Calculated properties

* Ba5SrPbSnO2 in P4/mmm: LDA mixing energy relative to Sr6PbSnO2 and Ba6PbSnO2 in the P4/mmm structure 5.976 meV/atom
* zinc-blende GaN, neutral N vacancy, N-rich environment, 32 atoms per supercell: r²SCAN+D4 (remark: doubtful: it includes the strain energy of another functional's geometry) defect formation enthalpy ΔHf 4.6 eV